[DFT-r2SCAN] famatinite-type Cu3AsSe4, uniaxial strain ε = +1.6% along [001]: mean density of states in a window of roughly ±0.2 eV centred on E_F = 0.267 states/eV per atom
[DFT-r2SCAN] TiNiAgAl in F-43m, at 8 GPa: mean density of states in a window of roughly ±0.2 eV centred on E_F = 0.496 states/eV per atom, ⟨v_F⟩ = 3.497 10⁵ m/s
[DFT (LDA)] hexagonal YPd3Al2 in No. 191: mean density of states in a window of roughly ±0.2 eV centred on E_F = 0.442 states/eV per atom
[BEEF-vdW] rhombohedral CdHfAs2 in No. 166: mean density of states in a window of roughly ±0.2 eV centred on E_F = 0.285 states/eV per atom, ⟨v_F⟩ = 5.239 10⁵ m/s
[WC] Heusler LiIrGa2: mean density of states in a window of roughly ±0.2 eV centred on E_F = 0.395 states/eV per atom, ⟨v_F⟩ = 8.046 10⁵ m/s
[DFT-PBEsol] tetragonal ZrTaV2Ge2 in No. 99: mean density of states in a window of roughly ±0.2 eV centred on E_F = 0.428 states/eV per atom, Hill shear modulus = 66.31 GPa, E_Hill = 177.6 GPa, elastic tensor component C11 = 229.8 GPa, elastic tensor component C12 = 208.2 GPa, elastic tensor component C13 = 106.2 GPa
[LDA (VWN)+SOC] L12 Pt3In in Pm-3m: mean density of states in a window of roughly ±0.2 eV centred on E_F = 0.728 states/eV per atom, ⟨v_F⟩ = 3.375 10⁵ m/s
[DFT-PBEsol] rhombohedral Hf2GaO in No. 160, using the Ti2GaO cell parameters: mean density of states in a window of roughly ±0.2 eV centred on E_F = 0.813 states/eV per atom, ⟨v_F⟩ = 2.384 10⁵ m/s